DFT results

r2SCAN+rVV10 gives tetragonal ordered Ge<sub>0.4</sub>Si<sub>0.6</sub> [P4<sub>1</sub>2<sub>1</sub>2] a volume of 21.3 Å³ per atom.